Formula  Space group  Case  Functional  Result
MgSc2HfO6  Imm2  -  PBEsol  hole mass (harmonic mean over directions) 1.349 m_e
hexagonal lanthanum sesquioxide  -  -3% biaxial strain in the (0001) plane, other dimensions held  PBEsol  hole mass (harmonic mean over directions) 1.216 m_e; energy relative to the unstrained cell 34.85 meV/atom; mean in-plane stress, positive in tension -12.21 GPa
Al2GaIn2P5  R3m, no. 160  -1% biaxial strain in the (10-10) plane  PBEsol  hole mass (harmonic mean over directions) 0.248 m_e; energy relative to the unstrained cell 2.118 meV/atom; mean in-plane stress, positive in tension -1.530 GPa
In3GaTe2Se2  P3m1  -1% biaxial strain in the (0001) plane  PBE+D3(BJ)  hole mass (harmonic mean over directions) 0.132 m_e; energy relative to the unstrained cell 1.558 meV/atom; mean in-plane stress, positive in tension -0.771 GPa